First-principles data

Compound  Case  Functional  Remark  Difference in vacancy-mediated diffusion activation energy from W self-diffusion, taken as barrier difference less vacancy binding energy [eV]
Re-for-W substitution in amorphous W₃₆Si₁₄N₅₀  mean over sites  PBEsol on r²SCAN geometries  not checked against measurements; a learned potential made the glass; some hops don't start from their lowest state; the electronic state varies in some hops; sites were chosen for an easy hop of the host's atom  0.41
Hf-for-W substitution in amorphous W₆₄B₂₀N₁₆  mean over sites  r²SCAN  not checked against measurements; a learned potential made the glass; some hops end in hardly any well; some hops differ from the host atom's; only 2 sites gave a value; sites were chosen for an easy hop of the host's atom  -0.84
Al on W's site in amorphous W2N  mean over sites  PBEsol on r²SCAN geometries  not checked against measurements; a learned potential made the glass; some hops end in hardly any well; sites were chosen for an easy hop of the host's atom  -0.92